We ran B1WC on 2H-SiC (uniaxially strained by +0.8% along [1-100]) and found that its calculated direct band gap is 4.986 eV. In the lab, unstrained SiC (3C, F-43m) shows a smallest direct gap of 5.8 eV (X5v-X1c critical point transition, assigned with band calculation, reflectivity). We ran HSE06 on AgZnPO4 [I-4] and found that its calculated direct band gap is 4.337 eV. When monoclinic ordered SnZnSTe0.5Se0.5 [Pm, monoclinic] is calculated with HSE06, the calculated direct band gap is 1.692 eV. When orthorhombic ordered CaCd0.5Zn0.5TeSe [Pmm2, orthorhombic] is calculated with HSE06, the calculated direct band gap is 1.972 eV. When orthorhombic ZrSi2C3 [Imm2, orthorhombic] is calculated with HSE06, the calculated direct band gap is 1.115 eV and the directionally averaged hole effective mass (harmonic mean) is 0.839 m_e. When NaAlAsH [P63mc] (+1% uniaxial strain along [11-20]) is calculated with GW (G₀W₀@r2SCAN), the calculated direct band gap is 3.793 eV. When tetragonal ordered MgSe0.5Te0.5 [P4/mmm, tetragonal] is calculated with HSEsol, the calculated direct band gap is 1.616 eV. We ran optB86b-vdW on tetragonal AgBiOSe [P4/nmm, tetragonal] (ε_biax = +1.5% in the (110) plane) and found that its calculated direct band gap is 0.385 eV. We ran PBEsol on CsLiHgSe2 [I-4m2] and found that its calculated direct band gap is 0.894 eV. When tetragonal Fr5CuO2Te [P4/mmm, tetragonal] is calculated with HSE06, the calculated direct band gap is 1.480 eV. We ran B3LYP on wulfenite (PbMoO4) [I41/a, tetragonal] (pressure: 9 GPa) and found that its calculated direct band gap is 4.005 eV. We ran HSE06 on trigonal ordered GaP0.75As0.25 [P3m1, trigonal] (ε_biax = +0.5% in the (11-20) plane) and found that its calculated direct band gap is 1.808 eV. We ran GW (G₀W₀@r2SCAN) on AgLi2LaP2 [P-3m1] and found that its calculated direct band gap is 0.691 eV. When monoclinic Cd6TeS5 [Cm, monoclinic] is calculated with GLLB-SC, the calculated direct band gap is 1.622 eV. We ran r²SCAN on rhombohedral strontium bismuth hafnium oxide SrBi2HfO6 [R3, rhombohedral] (pressure: 3 GPa) and found that its calculated direct band gap is 3.536 eV. When NaAlSe2S [Cm] (on the lattice of NaTlSe2S) is calculated with WC (remark: doubtful: the gap is so narrow that the bands may be crossed or inverted), the calculated direct band gap is 0.093 eV. We ran HSE06 on Cd3ZnS4 [P-43m] (at 3 GPa) and found that its calculated direct band gap is 2.289 eV. When orthorhombic ordered Sn0.5Ge0.25Si0.25O2 [Cmmm, orthorhombic] is calculated with WC, the calculated direct band gap is 1.309 eV. We ran HSE06 on trigonal calcium osmium oxide Ca2OsO6 [P-3, trigonal] and found that its calculated direct band gap is 1.955 eV. When Li5HF4 [R-3m] is calculated with HSE06, the calculated direct band gap is 7.080 eV. When rhombohedral magnesium zirconium nitride MgZrN2 [R-3m, rhombohedral] (ε_biax = -3% in the (0001) plane) is calculated with MGGAC, the calculated direct band gap is 2.370 eV. We ran HSEsol on SrLu2S4 [Fd-3m] and found that its calculated direct band gap is 3.606 eV. When tetragonal ordered In0.75Ga0.25Sb [P-4m2, tetragonal] is calculated with HSE06, the calculated direct band gap is 0.270 eV. When monoclinic ordered CsSnBr0.5Cl2.5 [Cm, monoclinic] is calculated with r²SCAN, the calculated direct band gap is 3.021 eV. We ran GLLB-SC on trigonal ordered Si0.5Ge0.5 [P3m1, trigonal] (pressure: 1.5 GPa) and found that its calculated direct band gap is 1.194 eV. We ran DD-r2SCANH on rhombohedral Ga4AlBN6 [R3, rhombohedral] (uniaxially strained by -1% along [0001]) and found that its calculated direct band gap is 4.781 eV. When zinc-blende GaN (ε_biax = -1.6% in the (001) plane) is calculated with HSE06, the calculated direct band gap is 3.060 eV. When unstrained GaN (zinc-blende, F-43m) is measured, the band gap is 3.27 eV (approximate value). When tetragonal sodium mercury selenide Na2HgSe2 [I4/mmm, tetragonal] (ε_biax = -1.6% in the (001) plane) is calculated with GLLB-SC, the calculated direct band gap is 2.732 eV. When rhombohedral thallium tantalum fluoride TlTaF6 [R-3m, rhombohedral] is calculated with PBEsol, the calculated direct band gap is 5.340 eV. We ran HSE06 on rhombohedral BaLaNO [R3m, rhombohedral] (ε_biax = +0.5% in the (10-10) plane) and found that its calculated direct band gap is 1.969 eV, its strain energy per atom is 0.288 meV per atom and its average in-plane normal stress (+ tensile, − compressive) is 0.532 GPa. We ran HSE06 on tetragonal LaCu2BiO2Te2 [P4mm, tetragonal] and found that its calculated direct band gap is 0.758 eV. We ran DD-RSH-CAM on spinel CdIn2O4 [Fd-3m] and found that its calculated direct band gap is 3.772 eV.